First-principles data

Calculations on Ta3Os on amorphous Al2O3 with r2SCAN meta-GGA (remark: a learned potential made the glass) yield a workfunction of the detached gate metal of 3.920 eV and a rigid work of separation of 3.051 J/m².
Calculations on the Ni3In/a-ZrO2 interface with r2SCAN meta-GGA (remark: a learned potential made the glass) yield a workfunction of the detached gate metal of 4.184 eV and a rigid work of separation of 0.916 J/m².
Calculations on the Nb3Tl/a-ZrO2 interface with r2SCAN meta-GGA (remark: a learned potential made the glass) yield a workfunction of the detached gate metal of 3.891 eV and a rigid work of separation of 1.499 J/m².
With r2SCAN meta-GGA, we obtain for crystalline V3WN4 on amorphous HfO2 with 2 O/nm² between them (remark: a learned potential made the glass) a workfunction of the detached gate metal of 4.842 eV and a rigid work of separation of 2.977 J/m².
With r2SCAN meta-GGA, we obtain for the crystalline NbZrN2/a-HfO2 interface, with 4.5 O/nm² at the interface (remark: a learned potential made the glass) a workfunction of the detached gate metal of 5.650 eV.
With r2SCAN meta-GGA, we obtain for the crystalline Ti3ZrC4/a-Al2O3 interface, with 7 O/nm² at the interface (remark: a learned potential made the glass) a workfunction of the detached gate metal of 4.746 eV.
Calculations on the crystalline Ta3TiN4/a-Al2O3 interface with r2SCAN meta-GGA (remark: a learned potential made the glass) yield a workfunction of the detached gate metal of 4.987 eV and a rigid work of separation of 0.972 J/m².
With r2SCAN meta-GGA, we obtain for the Ru3Sr/a-Al2O3 interface (remark: a learned potential made the glass) a workfunction of the detached gate metal of 2.444 eV and a rigid work of separation of 1.867 J/m².
With r2SCAN meta-GGA, we obtain for the Ni3Zr/a-Al2O3 interface (remark: a learned potential made the glass) a workfunction of the detached gate metal of 3.648 eV and a rigid work of separation of 2.112 J/m².
Calculations on the crystalline Ru/a-Al2O3 interface, with 2 O/nm² at the interface with r2SCAN meta-GGA (remark: a learned potential made the glass) yield a workfunction of the detached gate metal of 5.288 eV and a rigid work of separation of 1.323 J/m².
Calculations on Pt3Co on amorphous ZrO2 with r2SCAN meta-GGA (remark: a learned potential made the glass) yield a workfunction of the detached gate metal of 5.208 eV and a rigid work of separation of 1.786 J/m².
With r2SCAN meta-GGA, we obtain for the largely disordered CdZn/a-HfO2 interface, with 7 O/nm² at the interface (remark: a learned potential made the glass) a workfunction of the detached gate metal of 4.988 eV.
With r2SCAN meta-GGA, we obtain for the largely disordered AuCa/a-HfO2 interface (remark: a learned potential made the glass) a workfunction of the detached gate metal of 2.837 eV and a rigid work of separation of 2.564 J/m².
With r2SCAN meta-GGA, we obtain for the largely disordered LuZn/a-Al2O3 interface (remark: a learned potential made the glass) a workfunction of the detached gate metal of 3.093 eV and a rigid work of separation of 3.929 J/m².
Calculations on crystalline IrNb on amorphous HfO2 with r2SCAN meta-GGA (remark: a learned potential made the glass) yield a workfunction of the detached gate metal of 4.282 eV and a rigid work of separation of 3.529 J/m².
Calculations on crystalline Ir3Zn on amorphous Al2O3 with 7 O/nm² between them with r2SCAN meta-GGA (remark: a learned potential made the glass) yield a workfunction of the detached gate metal of 5.497 eV and a rigid work of separation of 1.900 J/m².